Simulation summary

With rev-vdW-DF2, we obtain for the band of the antisymmetric deformation of CH3 bonded to N (mixed with the umbrella of CH3 bonded to N; 12 modes per cell) at the reacting site after the step B-O-H* + Hf(NMe2)4 → B-O-Hf(NMe2)3* + HNMe2 (earlier: BCl3 binds at O-H and loses Cl as HCl, then H2O replaces the grafted group's Cl with OH, releasing HCl (twice)) on hydroxylated α-cristobalite SiO2(101) (single silanols, 4.9 OH/nm²) (A_cell = 1.6 nm²) (remark: such values missed their lab check in r2SCAN+rVV10; the product may have lower forms) an intensity-weighted average harmonic wavenumber of 1438 cm^-1.